DFT results

| compound | case | method | remark | defect-induced chemical shift of the silicon 2p binding energy (initial state, one atom, higher-valued of 2 environments at 2.9 Å from the defect centre) [eV] | defect-induced Si 2p core-level binding energy shift (initial-state approximation, single atom at 3.0 Å from the defect centre, lower-valued of 2 groups there) [eV] | defect-induced Si 2p core-level binding energy shift (initial-state approximation, mean of 3 atoms at 3.0 Å from the defect centre, higher-valued of 2 groups there) [eV] | defect-induced Si 2p XPS binding energy shift in the initial-state approximation for an atom located 3.1 Å from the center of the defect, ranked 3rd of the 3 types there in descending order of value [eV] | defect-induced initial-state Si 2p core-level shift averaged over 2 atoms at 3.1 Å from the defect centre, 2nd highest of the 3 groups at that distance [eV] | initial-state Si 2p binding-energy shift caused by the defect (mean over 2 atoms 3.1 Å from the defect's centre, the highest in value of 3 sorts there) [eV] |
|---|---|---|---|---|---|---|---|---|---|
| SiO2 layer on the 4H-SiC(11-20) surface | Si vacancy (charge -1; spin moment 1 μB; 2.2 Å into the 4H-SiC from the interface; nearest its centre are C at 0.5 Å, C at 1.6 Å and C at 1.7 Å) in a stack | PBEsol on HSE06 geometries | atoms' shifts narrowly missed their lab check; one small model of the interface; includes a wider rearrangement of the stack; atoms move off their sites | -0.44 | -0.37 | -0.26 | -0.42 | -0.31 | -0.20 |